Calculated properties

amorphous In-Ga-Zn oxide (In:Ga:Zn = 3:2:1), O atom (bonded to 2 In and 1 Ga; 2.75 Å from the defect) at an O vacancy with one H 2.4 Å away (charge -1; as H on metal; the missing O was bonded to 1 In, 1 Ga and 2 Zn; the metals nearest to the vacant site are In at 1.7 Å, In at 1.9 Å, Ga at 2.5 Å, In at 2.5 Å and In at 3.4 Å) / LAK on r2SCAN geometries (remark: such values missed their lab check; a learned potential made the glass; it may ionize in a larger cell; metals trap two of the electrons, and in HSE06 such forms are almost never as stable as charge +1) / oxygen-17 quadrupolar coupling C_Q 3.61 MHz
amorphous multicomponent oxide with In, Ga and Zn cations in a mole ratio of 10:1:1, O atom (bonded to 3 In and 1 Zn; 3.16 Å from the defect) at an O vacancy (charge +2; the missing O was bonded to 2 In and 1 Zn; nearest metals In at 2.4 Å, Zn at 2.5 Å, In at 2.6 Å, In at 3.3 Å and In at 3.6 Å) / r2SCAN meta-GGA (remark: such values missed their lab check; a learned potential made the glass; the structure isn't a minimum in HSE06; includes a lasting rearrangement of the glass) / oxygen-17 quadrupolar coupling C_Q -3.86 MHz / asymmetry parameter η of the electric field gradient tensor 0.42
amorphous In-Ga-Zn oxide (In:Ga:Zn = 1:3:6), O atom (bonded to 1 In and 3 Zn; 2.65 Å from the defect) at an O vacancy holding two H (charge +2; as one H on metal and a hydroxyl; the missing O was bonded to 3 In and 1 Zn; nearest metals In at 2.2 Å, In at 2.4 Å, Zn at 2.5 Å, In at 3.1 Å and In at 3.2 Å) / r2SCAN meta-GGA (remark: such values missed their lab check; a learned potential made the glass) / oxygen-17 quadrupolar coupling C_Q -2.40 MHz / asymmetry parameter η of the electric field gradient tensor 0.83
amorphous Ga-Zn oxide (Ga:Zn = 1:2), O atom (neighbours Ga at 1.84 Å (which has 4 O), Zn at 1.89 Å (4 O), Ga at 1.90 Å (4 O); 2.04 Å from the defect) at an O vacancy (charge +2; the missing O was bonded to 1 Ga and 2 Zn; nearest metals Zn at 1.9 Å, Ga at 2.2 Å, Zn at 2.6 Å, Ga at 3.2 Å and Ga at 3.9 Å) / r2SCAN meta-GGA (remark: such values missed their lab check; a learned potential made the glass; includes a lasting rearrangement of the glass) / oxygen-17 quadrupolar coupling C_Q 5.84 MHz / asymmetry parameter η of the electric field gradient tensor 0.77
gallium zinc oxide (amorphous, 2 Ga per 1 Zn), O atom (bonded to 2 Ga and 1 Zn at 1.82 to 2.05 Å) (the higher in coupling of 2 such), quenched sample no. 4, free of defects / LAK on r2SCAN geometries (remark: such values missed their lab check; a learned potential made the glass; the sign means little, as η is near 1) / oxygen-17 quadrupolar coupling C_Q -4.63 MHz
amorphous In-Ga-Zn oxide (In:Ga:Zn = 1:4:1), O atom (bonded to 1 In and 2 Ga; 3.27 Å from the defect) at interstitial H (charge +1; as a hydroxyl; nearest metals Ga at 2.5 Å, Ga at 2.6 Å, Ga at 2.6 Å, Ga at 3.1 Å and Ga at 3.2 Å) / r2SCAN meta-GGA (remark: such values missed their lab check; a learned potential made the glass) / oxygen-17 quadrupolar coupling C_Q 4.20 MHz / asymmetry parameter η of the electric field gradient tensor 0.57
amorphous In-Zn oxide (In:Zn = 5:1), O atom (bonded to 4 In; 2.97 Å from the defect) at interstitial H (charge -1; as a hydroxyl; nearest metals In at 2.6 Å, In at 2.7 Å, In at 2.7 Å, In at 3.0 Å and In at 3.1 Å) / r2SCAN meta-GGA (remark: such values missed their lab check; a learned potential made the glass; it may ionize in a larger cell; metals trap two of the electrons, and in HSE06 such forms are almost never as stable as charge +1; includes a lasting rearrangement of the glass) / oxygen-17 quadrupolar coupling C_Q -2.00 MHz / asymmetry parameter η of the electric field gradient tensor 0.82
indium gallium oxide (amorphous, 2 In per 1 Ga), O atom (bonded to 3 In and 1 Ga at 1.86 to 2.56 Å), quenched sample no. 3, free of defects / LAK on r2SCAN geometries (remark: such values missed their lab check; a learned potential made the glass) / oxygen-17 quadrupolar coupling C_Q 3.92 MHz